formula, symmetry, system, functional, remark, result
Li2NbO3, "C2/m, #12", -, BEEF-vdW, -, electron effective mass 1.99 mₑ
Cr3CoTe8, "C2/m, #12", -, r²SCAN+rVV10, -, a-axis lattice constant 12.01 Å; b 7.628 Å; c 8.927 Å; D_calc 6.778 g/cm^3; avg. NN distance rNN 2.621 Å; lattice angle β of the conventional cell 132.2 °
RbKNaSb(10-10) surface, "P-3m1, #164", 4.9 Å slab, PBEsol, -, EA 1.6 eV
SrZn2(10-10) surface, "P63/mmc, #194", 10.0 Å slab, r²SCAN+D3(BJ), -, work function 2.4 eV
Mn2Fe3Pt2Ni3, "P4mm, #99", -, MACE-MPA-0 (machine-learned potential), not the ground state, VRH shear modulus G 68.64 GPa; aggregate Young's modulus Y (VRH) 181.4 GPa; elastic stiffness coefficient c11 254.5 GPa; elastic stiffness coefficient c12 77.43 GPa; elastic stiffness coefficient c13 163.8 GPa; elastic stiffness coefficient c33 229.6 GPa
ZrIr, "P21/m, #11", "Ir_Zr⁰ center (14-fold site), Ir-rich limit, 32-atom supercell", HSE06, doubtful: it includes the strain energy of another functional's geometry, formation energy E_f 0.9 eV
ordered Sr0.5Ca0.5SnO3, "Pmn21, #31", "vanadium on the tin site, sublattice concentration 1/8", HSE06, -, calculated largest gap near EF 3.017 eV; calculated HOMO-LUMO energy gap ΔEHL 3.017 eV; net magnetic moment of the simulation cell (spin only) 1 Bohr magnetons; maximum site-projected spin moment 0.855 Bohr magnetons
nickel monogermanide(0 0 1) surface, "P4/nmm, #129", 14.4 Å slab, HSE06, -, work function 4.7 eV
HfW2TiO8, Cmm2, "H substituting for O (site 1 of 4), 12.5% H", r²SCAN, doubtful: two programs disagree under PBEsol, a-axis lattice constant 6.785 Å; average of the 3 shortest interatomic distances from the doping site 2.012 Å; per-atom volume change ΔV/V0 -0.960 %
SrAlNbO5, "C2/c, #15", "Sn_Nb center, sublattice concentration 1/4", HSE06, -, net magnetic moment of the simulation cell (spin only) 1 Bohr magnetons
Ti3NbGe5Si3, "P2, #3", "Cu_Ge center (next to 4 Ge, 1 Nb, 5 Si and 4 Ti), sublattice concentration 1/15", PBEsol, -, average DOS within approximately ±0.4 eV of the Fermi level 0.386 states/eV per atom
ScZrGe4, "Amm2, #38", -, PET-MAD-S 1.6 (machine-learned potential), -, compression modulus 92 GPa
Mg2Pb3S3Se2, "R3m, #160", -, PET-OMAD-S (machine-learned potential), without LO-TO splitting, ω_max(Γ) 294 1/cm
HfPd2In, "P4/mmm, #123", "V_Pd⁰ center, 32-atom supercell, referenced to the pure elements", MACE-MPA-0 (machine-learned potential), -, formation energy E_f 1.8 eV
K2BaMo2O8, "R-3m, #166", -, r²SCAN, -, a-axis lattice constant 6.002 Å; c 21.40 Å
PuCoC2, Amm2, "(010) surface, 4.5 Å film", rVV10, -, magnetization M 1.2 μ_B/atom
ordered Sr0.75Ca0.25Ag, "P4/mmm, #123", "V_Sr⁰ center (site 2 of 3), 32-atom supercell", r²SCAN, -, average DOS within approximately ±0.4 eV of the Fermi level 0.640 states/eV per atom
D0c Pt3Al, -, "Ag_Al center, sublattice concentration 1/8", PET-MAD-S 1.6 (machine-learned potential), -, energy of substitution 3.1 eV
ordered LiIn0.5Ga0.5Te2, "I-4, #82", "Ga_Li⁰ center (site 2 of 2), 40-atom supercell", r²SCAN, -, mean outward relaxation of the nearest neighbours around the defect 0.226 Å; maximum change in position of a host atom 0.227 Å
BaFeRhAs2(1 0 0) surface, "I-4m2, #119", 4.0 Å slab, mTASK, -, maximum site-projected spin moment 3.198 Bohr magnetons
SrTl3(1 1 1) surface, "Pm-3m, #221", 16.9 Å slab, optB88-vdW, "doubtful: the cells may differ in a second way, such as a distortion that only some of them made, so their differences needn't come from the stated change", average DOS within approximately ±0.2 eV of the Fermi level 0.657 states/eV per atom
Fr2NbSeBr5, "I4mm, #107", "V_Fr⁰ center, 36-atom supercell", HSE06, -, calculated largest gap near EF 2.281 eV; calculated HOMO-LUMO energy gap ΔEHL 0.000 eV
Mo2RuTe4(1 0 0) surface, "P-1, #2", 13.8 Å slab, LAK, doubtful: it includes the strain energy of another functional's geometry, surface energy σ 0.2 J/m^2
La2ZnSi, P21/m, -, vdW-DF3-opt1, doubtful: it includes the strain energy of another functional's geometry, ΔHf -0.5 eV/atom